Calculated properties

| Formula | Space group | System | Theory | Remark | Dipolar hyperfine constant T for ⁴⁷Ti (A∥ = a$_{iso}$ + 2T) [MHz] |
|---|---|---|---|---|---|
| rutile TiO$_{2}$ | P4$_{2}$/mnm, no. 136 | O vacancy, charge +1, spin 1/2, about Cs symmetry, nucleus: Ti with 6 O at 1.91 to 1.99 Å, 3.51 Å from the atom with the most spin | DD-PBE0 on HSE06 geometries | hardly checked against measurements for such a metal; the defect's images may have set the spin's place; its structure isn't quite that of the measured centre; the orbital term is left out, and may be large | -0.53 |
| beta-Si$_{3}$N$_{4}$ | P6$_{3}$/m, no. 176 | Ti interstitial, charge +1, spin 3/2, about S6 symmetry, nucleus: Ti with 6 N at 2.43 Å, part of the defect and with the most spin | DD-PBE0 on HSE06 geometries | transition-metal guests' couplings missed their lab check; the orbital term is left out, and may be large | -1.35 |
| 4H-SiC | - | Ti interstitial, 4H polytype, charge +3, spin 1/2, about Cs symmetry, nucleus: Ti with 6 C at 1.96 to 2.42 Å and 6 Si at 2.23 to 2.54 Å, part of the defect and with the most spin | PBEsol on HSE06 geometries | transition-metal guests' couplings missed their lab check; a mean over unlike nuclei or directions; the orbital term is left out, and may be large | 7.23 |
| cubic diamond (C) | - | substitutional Ti atom, charge -1, spin 1/2, about D2d symmetry, nucleus: Ti with 12 C at 1.85 to 2.58 Å, part of the defect and with the most spin | DD-PBE0 on HSE06 geometries | transition-metal guests' couplings missed their lab check; the orbital term is left out, and may be large | 11.6 |